When a neutral Al_i center in LaFeAl11 in P-1, triclinic (periodic cell with 26 atoms) is calculated with r²SCAN, the density of states within about 0.4 eV of the Fermi energy is 0.429 states/eV per atom.
We ran HSE on a neutral Sc_Au center in ScNi2Au in P4/mmm, tetragonal (periodic cell with 32 atoms) and found that its density of states within about 0.4 eV of the Fermi energy is 0.262 states/eV per atom.